When LaNb3Ga2B4 [P2/c] is calculated with r²SCAN, the formation energy per atom is -0.79 eV per atom.
When Rh2PdSi3 [P212121] is calculated with r²SCAN, the atomic volume is 13.2 Å3/atom.
We ran r²SCAN+U+rVV10 on Co2Sb2O5 [Pbam] and found that its atomic volume is 13.7 Å3/atom.
When Y2FeS4 [#8] is calculated with r²SCAN+rVV10, the formation energy per atom is -1.81 eV per atom.
We ran r²SCAN on dolomite-type SrMg(CO3)2 and found that its formation energy per atom is -2.33 eV per atom.
We ran r²SCAN on NbIn5Al [#2] and found that its atomic volume is 23.9 Å3/atom.
When AlWO2Cl4 [#12] is calculated with r²SCAN+U+rVV10, the G is 31 GPa and the Young's modulus of elasticity is 74 GPa.
When MnCoAl2 [#63] is calculated with r²SCAN, the G is 84 GPa and the Young's modulus of elasticity is 203 GPa.
We ran HSE on Ba3RuO6 [P21/c] and found that its calculated minimum direct energy gap is 1.36 eV.
We ran r²SCAN on ReMnC [#186] and found that its bulk elastic modulus is 225 GPa.
We ran rev-vdW-DF2 on BiSbCl8 [P21/c] and found that its formation energy per atom is -0.91 eV per atom.
We ran r²SCAN on V2CN [#194] and found that its formation energy per atom is -0.91 eV per atom.